Simulation summary

* Sc6Se5S (space group P-62m, no. 189): SevenNet-l3i5 (machine-learned potential) volume 20 Å³ per atom
* Al3Pt (space group Pm-3m): r²SCAN volume 15 Å³ per atom